First-principles data

compound  symmetry  system  functional  result
orthorhombic strontium stannate  Imma, no. 74  +3.6% axial strain in the [010] direction  rigid-ion Morse (force field)  energy relative to the unstrained cell 10.91 meV/atom; uniaxial stress, positive in tension 6.982 GPa
monoclinic Nb4Co3Ni3Cu2  Pm, no. 6  -1.6% biaxial strain parallel to (001)  PET-MAD-S 1.6 (machine-learned potential)  energy relative to the unstrained cell 7.318 meV/atom; mean in-plane stress, positive in tension -5.723 GPa
rhombohedral Rh2RuAl4  R3m, no. 160  +1% biaxial strain parallel to (0001)  PBEsol  energy relative to the unstrained cell 2.738 meV/atom; mean in-plane stress, positive in tension 3.035 GPa
orthorhombic Ta3B4  Immm, no. 71  +3% shear, axes [100] and [001]  PET-OMat-S (machine-learned potential)  energy relative to the unstrained cell 5.976 meV/atom; shear stress 6.174 GPa